Simulation summary

- Cu2 Ge2 La1 Mg1 (P-3m1): r²SCAN (remark: metallic, and in good metals electrons carry most of the heat) κe (Wiedemann–Franz, 300 K) 32 W/(m·K), B/G 1.64, longitudinal wave velocity 4.98 km/s, speed of sound (transverse waves) 2.89 km/s, average speed of sound 3.21 km/s, Debye temperature 361 K, amorphous limit of the lattice thermal conductivity 0.86 W/(m·K)
- In1 La2 Zn1 (P4/mmm): r²SCAN per-atom electron population of the occupied La(5d) states 2.4, lanthanum 5d band centre (filled states only, Fermi level at zero) -1.57 eV, per-atom electron population of the occupied La(4f) states 0.1, lanthanum 4f band centre (filled states only, Fermi level at zero) -0.91 eV, per-atom electron population of the occupied Zn(3d) states 9.9, zinc 3d band centre (filled states only, Fermi level at zero) -7.14 eV
- Hg1 I2 Mn1 (R-3m): r2SCAN+U+rVV10 distance between the nearest manganese and iodine atoms 2.90 Å, distance between the nearest mercury and iodine atoms 3.90 Å
- Ag3 La3 Y2 (Immm): r²SCAN electronic density of states at the Fermi level N(EF) 1.01 per eV per atom
- GaSbS3 (Pnma): r2SCAN+rVV10 shifted to the HSE06 gap index of refraction for a-polarized light (589 nm) 3.18, refractive index along the b axis at 589 nm 3.42, refractive index for 589 nm light polarised parallel to the c-axis 3.06
- Ca1 In4 Mg1 Pd2 (Amm2): r²SCAN electric field gradient Vzz at Ca 2.74 ×10²¹ V/m², calcium electric field gradient (EFG) asymmetry parameter 0.77, Ca quadrupolar coupling magnitude 2.70 MHz, highest NQR transition frequency for Ca 0.543 MHz, electric field gradient Vzz at Mg -1.43 ×10²¹ V/m², magnesium electric field gradient (EFG) asymmetry parameter 0.98
- ZrNb2Ru (Immm): r²SCAN Zr 4d projected DOS at the Fermi level (states/eV per Zr atom) 0.47, Nb 4d projected DOS at the Fermi level (states/eV per Nb atom) 0.50, Ru 4d projected DOS at the Fermi level (states/eV per Ru atom) 0.22
- Cr1 Mo1 Nb1 W1 (F-43m): r²SCAN mass density 11.6 g cm⁻³